Calculated properties

monoclinic WMgO$_4$, Bi substitutional on W, substitution level 1/8 by HSE06 => theoretical widest gap near the Fermi level 3.003 eV, theoretical gap between filled and empty levels 0.360 eV, net spin moment of the cell 1 μB, largest spin moment on one atom 0.410 μB; vs measured: undoped WMgO4 (wolframite, P2/c): band gap = 4.06 eV (direct, optical absorption)
W$_2$LaRbO$_8$ (space group C2/m), Cl substitutional on O (site 4 of 5), substitution level 1/16 by DD-RSH-CAM (remark: doubtful) => theoretical widest gap near the Fermi level 3.786 eV
half-Heusler PtTiGe (space group F$\bar{4}$3m) by MS0 => theoretical widest gap near the Fermi level 1.219 eV, theoretical gap between filled and empty levels 1.219 eV
In$_2$S$_2$Se, neutral Se vacancy in a sheet, 35-atom host supercell by r2SCAN => theoretical widest gap near the Fermi level 1.219 eV, theoretical gap between filled and empty levels 0.000 eV
InAlAsSb (space group Pmn21) by HLE16 => theoretical widest gap near the Fermi level 0.556 eV, theoretical gap between filled and empty levels 0.556 eV
BaMnPtO6 (space group P312), neutral Ba vacancy, 54-atom cell by HISS (remark: doubtful) => theoretical widest gap near the Fermi level 0.960 eV, net spin moment of the cell 4 μB, largest spin moment on one atom 2.714 μB
PtSnZr$_2$Se$_8$ (space group P3m1), neutral interstitial O, 36-atom host supercell by HSE06+D3(BJ) => theoretical widest gap near the Fermi level 0.357 eV, theoretical gap between filled and empty levels 0.357 eV
TiI2O7 (space group No. 36), neutral missing oxygen atom (v(O)) (site 4 of 4), 40 atoms per supercell by LDA => theoretical widest gap near the Fermi level 1.744 eV, theoretical gap between filled and empty levels 1.744 eV